Simulation summary

At the r2SCANh level, tetragonal antimonyl bromide (SbOBr) (space group P4/nmm) shows a calculated largest spacing between adjacent energy levels near the Fermi level of 2.351 eV and a calculated E_gap (HOMO-LUMO) of 2.351 eV.
According to HSE06@PBE, tetragonal ReSTe (space group I-4m2) has a calculated largest spacing between adjacent energy levels near the Fermi level of 0.651 eV and a calculated E_gap (HOMO-LUMO) of 0.651 eV.
According to PBEsol0, Sc3Ga2AlN6 (space group Cm) has a calculated largest spacing between adjacent energy levels near the Fermi level of 3.993 eV and a calculated E_gap (HOMO-LUMO) of 3.993 eV.
At the PBE0 level, the point defect In_Zn (site 2 of 3) in trigonal BeZnO2 (beryllium zinc oxide) (space group P3m1) (11.1% In-doped) (remark: doubtful: the moment doesn't fit the electron count, so bands are partly filled on this k-mesh) shows a calculated largest spacing between adjacent energy levels near the Fermi level of 1.368 eV, a calculated E_gap (HOMO-LUMO) of 0.000 eV, a total spin magnetic moment of the cell of 0.556 μ_B and a largest atomic spin magnetic moment of 0.080 μ_B.
At the HSE06@PBE level, the neutral point defect H_i in B1 lithium chloride (calculated in a cell of 32 atoms) (remark: doubtful) shows a calculated largest spacing between adjacent energy levels near the Fermi level of 3.087 eV. In experiments on undoped LiCl (NaCl structure, Fm-3m), the band gap is 9.4 eV.
At the hybrid DFT (HSE06) level, the point defect Bi_Pb in orthorhombic lead zirconate titanate 50/50 (Pb2ZrTiO6) (space group Pmm2) (25% Bi-doped) shows a calculated largest spacing between adjacent energy levels near the Fermi level of 2.660 eV, a calculated E_gap (HOMO-LUMO) of 0.403 eV, a total spin magnetic moment of the cell of 0.998 μ_B and a largest atomic spin magnetic moment of 0.472 μ_B.
At the DFT-PBEsol level, trigonal InAlSb2 (indium aluminum antimonide) (space group P3m1) shows a calculated largest spacing between adjacent energy levels near the Fermi level of 0.345 eV and a calculated E_gap (HOMO-LUMO) of 0.345 eV.
According to r2SCAN+rVV10, monoclinic W4SeTe7 (space group Cm) has a calculated largest spacing between adjacent energy levels near the Fermi level of 0.864 eV and a calculated E_gap (HOMO-LUMO) of 0.864 eV.